First-principles data

formula & case & functional & remark & result \\
\hline
reaction Ti(CH3C(CH2)CH3)CpCl2* → TiCpCl2* + CH3C(CH2)CH3* on Al-terminated Al3Ti(110) & - & rev-vdW-DF2 & the barrier may be far too high, as the path may not begin at the reactant's lowest pose & stretched Ti-C bond length in the TS geometry (bond breaking) 2.85 Å; imaginary frequency of the transition state (magnitude, rigid slab) 51 cm⁻¹; q_Bader(ads) at the TS -0.64 e; ZPE correction to the forward barrier 0.08 eV \\
reaction Ti(N(CH3)2)3(Cp)* → Ti(N(CH3)2)3* + (Cp)* on Si-terminated TiSi(210) (axes b < c < a) & - & rev-vdW-DF2 & - & stretched Ti-C bond length in the TS geometry (bond breaking) 2.48 Å; imaginary frequency of the transition state (magnitude, rigid slab) 18 cm⁻¹; q_Bader(ads) at the TS -0.24 e; ZPE correction to the forward barrier -0.01 eV \\
reaction Ti(C6H6)2* → Ti(C6H6)* + C6H6* on Si-terminated C54-TiSi2(111) precovered with 17.6 Si per nm² & 1.82 nm² cell & rev-vdW-DF2 & the layer is metastable; DFT didn't follow the whole path & stretched Ti-C bond length in the TS geometry (bond breaking) 2.34 Å; imaginary frequency of the transition state (magnitude, rigid slab) 110 cm⁻¹; q_Bader(ads) at the TS 0.72 e; ZPE correction to the forward barrier -0.04 eV \\
reaction TiCpCl3* → TiCl3* + (Cp)* on Al-terminated γ-TiAl(110) & - & rev-vdW-DF2 & DFT didn't follow the whole path; the saddle is mainly another motion than the bond's breaking & stretched Ti-C bond length in the TS geometry (bond breaking) 4.52 Å; imaginary frequency of the transition state (magnitude, rigid slab) 47 cm⁻¹; q_Bader(ads) at the TS -2.02 e; ZPE correction to the forward barrier -0.13 eV \\
Ti(CH3)Cl3 + H → TiCl3 + CH4 reaction with all species adsorbed on N/Ti-terminated TiN(100) & - & rev-vdW-DF2 & - & stretched Ti-C bond length in the TS geometry (bond breaking) 2.25 Å; C-H separation at the saddle point for the nascent bond 1.47 Å; imaginary frequency of the transition state (magnitude, rigid slab) 935 cm⁻¹; q_Bader(ads) at the TS -0.77 e; ZPE correction to the forward barrier 0.02 eV \\